Ti4GeC2Bi (space group P-6m2), (11-20) surface, 7.9 Å film by vdW-DF2 => E_vac − E_F 4.24 eV
CrAl12, (001) surface slab, approximately 8 Å thick, with Ga on the outermost Al sites by rMS-RPBEl => E_vac − E_F 4.08 eV
(0 1 0)-oriented orthorhombic Fe2Pt3Al surface (space group Cmmm, orthorhombic), 17.5 Å thin film by HSE06 => E_vac − E_F 4.77 eV
V4Pt (space group R-3m), (10-11) surface, 7.0 Å film by r2SCAN => E_vac − E_F 3.41 eV
(1 1 0)-oriented tetragonal YAgCu surface (space group I4mm, tetragonal), 5.0 Å thin film by PBEsol => E_vac − E_F 3.28 eV
RhNiCuGa, (110) film, about 8 Å thick, with Ag for the outermost Cu by PBEsol => E_vac − E_F 4.88 eV
(0 1 0)-oriented orthorhombic TcP3 surface (space group Pnma, orthorhombic), 6.1 Å thin film by r2SCAN => E_vac − E_F 4.82 eV
NbZnGa (space group P4/nmm), (100) surface, 9.2 Å film by r2SCAN => E_vac − E_F 4.42 eV
Pd7In, (100) surface slab, approximately 8 Å thick, with Mg on the outermost In sites by r2SCAN => E_vac − E_F 4.81 eV
(1 0 0)-oriented tetragonal BaPdAlSi2 surface (space group I-4m2, tetragonal), 4.3 Å thin film by v2-sregTM => E_vac − E_F 3.24 eV
(1 0 0)-oriented orthorhombic InGa2N2As surface (space group Imm2, orthorhombic), 6.9 Å thin film by MS-B86bl => E_vac − E_F 4.21 eV
(1 1 0)-oriented tetragonal Ta2Nb2Mn surface (space group I4/mmm, tetragonal), 8.9 Å thin film by vdW-DF-cx => E_vac − E_F 4.16 eV